Computed values

Task: estimate the DFT (LDA) result for ZrSiC2(11-20) [#160] (9.9 Å thick layer).
Answer: ionization energy 3.9 eV

Task: estimate the DFT (r2SCAN) result for the (100) surface of cesium silver sulfide CsAg3S2 [#12] (7.3 Å thick layer).
Answer: electron affinity (EA) 2.9 eV

Q: What does DFT (LDA) give for the (110) surface of TiFe intermetallic [#221] (16.5 Å thick layer)?
A: The DOS within ~0.2 eV of EF is 0.576 states/eV per atom.

Q: What does DFT (PBE) give for Fe2PtNi intermetallic [#12]?
A: The lowest zone-center optical phonon frequency (negative if imaginary) is 116.0 cm⁻¹.

Q: What does DFT (PBE) give for the hafnium zirconium oxide HfZrO4 [#4]?
A: The cell length a is 5.176 Å, the unit-cell parameter b is 5.226 Å and the length of lattice vector c is 5.362 Å.

Q: What does DFT (PBE) give for the point defect Nb_Ta (8-fold site) in Mn5Si3-type Ta5Si3 (site fraction 1/20)?
A: The DOS within ~0.4 eV of EF is 0.614 states/eV per atom.

Q: What does PET-OMat-S (machine-learned potential) give for Pb2STe(11-20) [#166] (6.7 Å thick layer)?
A: The specific surface energy is 0.5 J m-2.

Task: estimate the DFT (r2SCAN) result for a neutral H interstitial in dhcp Pd [P63/mmc] (36-atom cell).
Answer: DOS within ~0.4 eV of EF 1.695 states/eV per atom